DFT results

| compound | symmetry | case | theory | result | experiment |
|---|---|---|---|---|---|
| NbTaLi2Se6 | R3, No. 146 | - | GGA-PBE | reciprocal of the direction-averaged inverse hole effective mass 0.557 m0 | - |
| ZnHg4S5 | R3m, No. 160 | ε_biax = -1.6% in the (10-10) plane | GGA-PBE | lattice parameter along the a axis 4.190 Å; c 50.39 Å; theoretical density 6.801 g cm⁻³; mean distance to the closest neighbouring atom 2.501 Å; minimum distance from S to its nearest neighbors 2.333 Å; largest S–ligand distance in the first coordination shell 2.571 Å | - |
| γ-titanium monohydride | P42/mmc, No. 131 | - | r²SCAN | density of states within about 0.2 eV of the Fermi energy 0.481 states/eV per atom; mean Fermi velocity ⟨vF⟩ 2.779 10⁵ m/s | - |
| WTaZrSi6 | P2, No. 3 | under uniaxial strain of -0.75% in the [010] direction | GGA-PBEsol | V/N 14.5 Å³/atom | - |
| hexagonal GST225 | P-3m1, No. 164 | under uniaxial strain of -0.5% in the [1-100] direction | PBE0@PBE | theoretical band-gap energy 0.97 eV | unstrained Ge2Sb2Te5 (hexagonal, P-3m1): optical gap = 0.5 eV |
| TiZr6GeO16 | C2, No. 5 | ε_biax = -1.2% in the (001) plane | GGA-PBE | V/N 11.2 Å³/atom | - |
| Pd4GeSi | P-6m2, No. 187 | 6 GPa | PET-MAD-S 1.6 (machine-learned potential) | V/N 14.0 Å³/atom | - |
| ZrHfN2O | Cm, No. 8 | ε_biax = +4.5% in the (010) plane | r²SCAN | reciprocal of the direction-averaged inverse hole effective mass 1.246 m0; total energy per atom referenced to zero strain 65.97 meV per atom; ⟨σ∥⟩ (tension positive) 18.54 GPa | - |
| Ru2N | R-3m, No. 166 | - | PW91 | V/N 11.2 Å³/atom | - |
| SnMgS2 | P4mm | - | LDA | theoretical band-gap energy 0.59 eV | - |
| Ti2MoHf3N6 | C2/m, No. 12 | - | LDA | density of states within about 0.4 eV of the Fermi energy 0.428 states/eV per atom | - |
| LiMoTa2 | Fm-3m, No. 225 | at the lattice parameters of Ta2MoZn | PET-OMAD-S (machine-learned potential) | frequency of the lowest Γ-point optical mode (negative values denote imaginary frequencies) 109.3 1/cm | - |